[r2SCAN meta-GGA] calcium lanthanum tantalum oxide Ca₂LaTaO₆ [R3̄]: bulk modulus = 134 GPa
[r2SCAN meta-GGA] gadolinium fluoride sulfate [Pnma]: bulk modulus = 103 GPa
[r2SCAN meta-GGA] gadolinium copper oxide GdCuO₂ [P6₃/mmc]: bulk modulus = 123 GPa
[r2SCAN+U] Cs2KMn3F12 [C2/c]: bulk modulus = 32 GPa